First-principles data

As measured, unstrained ZnO (P63mc) has a band gap of 3.2 eV (300 K). Calculations on zincite (zinc(II) oxide) (under uniaxial strain of +1% in the [1-100] direction) with optB88-vdW yield a theoretical E_g of 0.9 eV.

Experimentally, unstrained GaN (cubic, F-43m) has a band gap of 3.3 eV. Calculations on cubic gallium(III) nitride (+3% equibiaxial strain in (110)) with DFT-PBEsol yield a theoretical E_g of 1.2 eV.

Calculations on Hf3BN2 (Immm) with DFT-HSE06 yield a theoretical E_g of 0.0 eV.

Calculations on ordered In0.5Al0.5BSbP (Pmm2, No. 25) with DFT-r2SCAN yield a theoretical E_g of 0.0 eV.